{"formula": "CuNbO3", "sg": "P21/c", "xc": "SG4", "remark": "doubtful", "directional harmonic mean hole mass ⟨1/m_h*⟩⁻¹ [m0]": 2.361}
{"formula": "B2InO6Tl", "sg": "R-3", "xc": "r2SCAN meta-GGA", "directional harmonic mean hole mass ⟨1/m_h*⟩⁻¹ [m0]": 1.486, "alloy formation enthalpy from the R-3c parent compounds InBO3 and TlBO3 [meV atom⁻¹]": -1.446}
{"formula": "ordered Ga0.8Al0.2As", "sg": "Cm", "xc": "r2SCAN meta-GGA", "directional harmonic mean hole mass ⟨1/m_h*⟩⁻¹ [m0]": 0.150}
{"formula": "BaO6SnSrTi", "sg": "F-43m", "xc": "DFT (PBEsol)", "remark": "doubtful", "directional harmonic mean hole mass ⟨1/m_h*⟩⁻¹ [m0]": 1.091}
{"formula": "BiI6InRb2", "sg": "R3", "xc": "DFT-LDA", "directional harmonic mean hole mass ⟨1/m_h*⟩⁻¹ [m0]": 0.096}
{"formula": "BiGe2Sb3Te8", "sg": "Pm", "xc": "r2SCAN+rVV10", "directional harmonic mean hole mass ⟨1/m_h*⟩⁻¹ [m0]": 0.454}
{"formula": "BiO4Y", "sg": "C2/c", "xc": "vdW-DF-C09", "directional harmonic mean hole mass ⟨1/m_h*⟩⁻¹ [m0]": 3.334}
{"formula": "AlAs2In2P", "sg": "I-4m2", "xc": "TPSS", "directional harmonic mean hole mass ⟨1/m_h*⟩⁻¹ [m0]": 0.139}
{"formula": "O5VW", "sg": "P4/n", "xc": "r2SCAN meta-GGA", "remark": "doubtful", "directional harmonic mean hole mass ⟨1/m_h*⟩⁻¹ [m0]": 2.458}
{"formula": "BiCuSe3Sr", "sg": "P2_1/m", "xc": "BEEF-vdW", "remark": "doubtful", "directional harmonic mean hole mass ⟨1/m_h*⟩⁻¹ [m0]": 1.268}
{"formula": "cesium tetrafluoroantimonate(III)", "sg": "C2", "xc": "DFT-LDA", "remark": "doubtful: it relaxed to a cell whose proportions differ from the given one's by over 8%", "directional harmonic mean hole mass ⟨1/m_h*⟩⁻¹ [m0]": 5.902}
{"formula": "Ga5P3As2", "sg": "Imm2", "xc": "DFT (PBEsol)", "directional harmonic mean hole mass ⟨1/m_h*⟩⁻¹ [m0]": 0.168, "shear modulus (VRH average) [GPa]": 48.98, "VRH Young's modulus [GPa]": 121.6, "Poisson's ratio (Voigt–Reuss–Hill average)": 0.241, "empirically estimated Vickers hardness [GPa]": 7.396}
{"formula": "CsAlTe2", "sg": "C2/c", "xc": "DFT (PBEsol)", "directional harmonic mean hole mass ⟨1/m_h*⟩⁻¹ [m0]": 0.774, "shear modulus (VRH average) [GPa]": 5.92, "VRH Young's modulus [GPa]": 15.20, "Poisson's ratio (Voigt–Reuss–Hill average)": 0.284, "polycrystalline P-wave velocity [km s⁻¹]": 2.120}
{"formula": "B2CaF8", "sg": "C2/m", "xc": "DFT-LDA", "remark": "doubtful", "directional harmonic mean hole mass ⟨1/m_h*⟩⁻¹ [m0]": 5.192}
{"formula": "scandium oxychloride", "sg": "Pmmn", "case": "freestanding sheet, 2 ML", "xc": "rVV10", "remark": "doubtful", "directional harmonic mean hole mass ⟨1/m_h*⟩⁻¹ [m0]": 0.722}
{"formula": "ordered In0.2Al0.8N", "sg": "I-4", "xc": "r2SCAN meta-GGA", "remark": "doubtful", "directional harmonic mean hole mass ⟨1/m_h*⟩⁻¹ [m0]": 0.650}
{"formula": "SrTeH2F4", "sg": "P-1", "xc": "DFT (PBEsol)", "remark": "doubtful", "directional harmonic mean hole mass ⟨1/m_h*⟩⁻¹ [m0]": 0.522}
{"formula": "Br6Mg2Ni", "sg": "C2/m", "case": "freestanding sheet, layer number N = 1", "xc": "r2SCAN+D3(BJ)", "directional harmonic mean hole mass ⟨1/m_h*⟩⁻¹ [m0]": 0.867, "largest atomic spin magnetic moment [Bohr magnetons]": 1.553}
{"formula": "barium chromate", "sg": "I4_1/amd", "xc": "DFT (PBEsol)", "remark": "doubtful", "directional harmonic mean hole mass ⟨1/m_h*⟩⁻¹ [m0]": 5.868}
{"formula": "CdAtCl", "sg": "C2", "xc": "r2SCAN meta-GGA", "directional harmonic mean hole mass ⟨1/m_h*⟩⁻¹ [m0]": 1.701, "alloy formation enthalpy from the I-42d parent compounds CdAt2 and CdCl2 [meV atom⁻¹]": 5.776}
{"formula": "CaMgP2Se6", "sg": "R3", "xc": "rVV10", "directional harmonic mean hole mass ⟨1/m_h*⟩⁻¹ [m0]": 1.145}
{"formula": "C4CaCdN4S4", "sg": "C2", "xc": "DFT (PBEsol)", "remark": "doubtful", "directional harmonic mean hole mass ⟨1/m_h*⟩⁻¹ [m0]": 4.116}
{"formula": "SnBiSbTe4", "sg": "P2/m", "case": "sheet, 2 layers", "xc": "SG4", "directional harmonic mean hole mass ⟨1/m_h*⟩⁻¹ [m0]": 0.882}
{"formula": "O5Sr2W", "sg": "C2", "xc": "DFT (PBEsol)", "remark": "doubtful", "directional harmonic mean hole mass ⟨1/m_h*⟩⁻¹ [m0]": 3.036}
{"formula": "Ba4AgAuO4F2", "sg": "C2/m", "xc": "AM05", "remark": "doubtful", "directional harmonic mean hole mass ⟨1/m_h*⟩⁻¹ [m0]": 6.183}
{"formula": "AsGaIn4P4", "sg": "I-4m2", "xc": "DFT (PBEsol)", "directional harmonic mean hole mass ⟨1/m_h*⟩⁻¹ [m0]": 0.093, "shear modulus (VRH average) [GPa]": 33.51, "VRH Young's modulus [GPa]": 86.19, "stiffness matrix element C11 [GPa]": 118.7, "stiffness matrix element C12 [GPa]": 29.64}
{"formula": "Rb2S4SeTe", "sg": "P1", "xc": "optB88-vdW", "remark": "doubtful", "directional harmonic mean hole mass ⟨1/m_h*⟩⁻¹ [m0]": 1.107}
{"formula": "K2Sn4Se5S3", "sg": "P1", "xc": "r2SCAN meta-GGA", "directional harmonic mean hole mass ⟨1/m_h*⟩⁻¹ [m0]": 2.450, "alloy formation enthalpy from the Cm parent compounds KSn2Se4 and KSn2S4 [meV atom⁻¹]": 2.462}
{"formula": "ordered BaS0.2Se0.8", "sg": "Immm", "xc": "DFT-LDA", "directional harmonic mean hole mass ⟨1/m_h*⟩⁻¹ [m0]": 0.455}
{"formula": "As2CdCs2K2", "sg": "R-3m", "xc": "r2SCAN meta-GGA", "directional harmonic mean hole mass ⟨1/m_h*⟩⁻¹ [m0]": 1.413, "shear modulus (VRH average) [GPa]": 5.63, "VRH Young's modulus [GPa]": 14.93, "stiffness matrix element C11 [GPa]": 22.85, "stiffness matrix element C12 [GPa]": 8.36, "stiffness matrix element C13 [GPa]": 8.60}
{"formula": "Ag2SiTe3", "sg": "Cmc2_1", "xc": "DFT-LDA", "directional harmonic mean hole mass ⟨1/m_h*⟩⁻¹ [m0]": 0.440}
{"formula": "Cd2MgS3TeZn", "sg": "Cm", "xc": "DFT (PBEsol)", "directional harmonic mean hole mass ⟨1/m_h*⟩⁻¹ [m0]": 0.313, "alloy formation enthalpy from the P-42m parent compounds MgCd2ZnTe4 and MgCd2ZnS4 [meV atom⁻¹]": 36.26}